Calculated properties

We ran DFT (r2SCAN) on BaMg5Sn2 in Immm and found that its r2SCAN resistivity of a square wire of width 8 nm at 300 K is 110.7 μΩ-cm.